We ran HSE06 on orthorhombic Pd4Nb3Si4 (Immm) (keeping the Zr3Pd4Si4 lattice) and found that its calculated bandgap energy is 0.0 eV.
When Sr2Cu2TiSe5 (C2/m) is calculated with WC, the calculated bandgap energy is 0.0 eV.
When Li6UO6 (R-3m) (+2% biaxial strain in the (0001) plane) is calculated with TASK, the calculated bandgap energy is 2.6 eV.
When tetragonal Zn4Cu3Ag (P4/mmm) (uniaxially strained by -0.75% along [001]) is calculated with r2SCAN, the calculated bandgap energy is 0.0 eV.
We ran TASK on trigonal SnTlCsF6 (P312) and found that its calculated bandgap energy is 7.2 eV.
We ran HSEsol on Pb2MgSnS4 (Pmm2) and found that its calculated bandgap energy is 0.0 eV.
We ran HSE06 on orthorhombic Sn3Cu2Ag2Pd5 (Imm2) (uniaxially strained by -2.4% along [001]) and found that its calculated bandgap energy is 0.0 eV.
When dolomite MgCaC2O6 (R-3) (uniaxially strained by +1.6% along [11-20]) is calculated with HSE06, the calculated bandgap energy is 7.2 eV.
When VMn3Se6 (R-3) (+0.8% biaxial strain in the (0001) plane) is calculated with PBEsol+DMFT, the calculated bandgap energy is 0.0 eV.
We ran ωB97X on 1T-HfSe2 (P-3m1) (+1.12% shear strain between [11-20] and [1-100]) and found that its calculated bandgap energy is 5.3 eV. When HfSe2 (P-3m1) is measured, the band gap is 1.13 eV (n-type).
We ran LC-ωPBE on monoclinic ordered ZrSnS3.5Se0.5 (Cm) and found that its calculated bandgap energy is 5.6 eV.
When cubic VKCs2Br6 (Fm-3m) (magnetic moments reversed on every other (001) plane) is calculated with PBEsol+SOC, the calculated bandgap energy is 0.0 eV.
We ran TASK on orthorhombic ordered AlP0.4As0.2Sb0.4 (Imm2) and found that its calculated bandgap energy is 1.5 eV.
When monoclinic C14H24N2NiO15P4 (C2/c) ((001)-plane biaxial strain: +1%) is calculated with N12-SX, the calculated bandgap energy is 4.0 eV.
We ran PBEsol on V3Fe2 (C2/m) and found that its calculated bandgap energy is 0.0 eV.
When rhombohedral Ga6InN5As2 (R3m) is calculated with PBEsol, the calculated bandgap energy is 0.0 eV.
We ran TPSS on trigonal Cu2LiF6 (P321) and found that its calculated bandgap energy is 0.0 eV.
When VFe3 (I4/mmm) is calculated with N12 (remark: doubtful), the calculated bandgap energy is 0.0 eV.
We ran HSE06 on HfWSe4 (P2/m) (+2.25% biaxial strain in the (001) plane, other dimensions held) and found that its calculated bandgap energy is 0.0 eV.
When FeRh2In3 (P4/mmm) is calculated with r2SCAN (remark: not the ground state), the calculated bandgap energy is 0.0 eV.
When monoclinic Sn2Ge5Se3Te4 (Cm) ((100)-plane biaxial strain: +3%) is calculated with HSE06, the calculated bandgap energy is 0.3 eV.
We ran LDA on C4S6 (P21/c) and found that its calculated bandgap energy is 1.5 eV.
When tetragonal SnCd4Se5 (I4/mmm) (+1.5% [110] uniaxial strain, lateral dimensions fixed) is calculated with BEEF-vdW, the calculated bandgap energy is 0.0 eV.
We ran r²SCANh on B2ClBr5 (Pm) and found that its calculated bandgap energy is 5.0 eV.